{"compound": "ZnCd₃Hg₄Te₈", "space_group": "Cm, No. 8", "method": "HSE06", "remark": "doubtful: it includes the strain energy of another functional's geometry", "energy of mixing from CdHgTe2 and ZnHgTe2 in the P3m1 structure [meV/atom]": 1.062}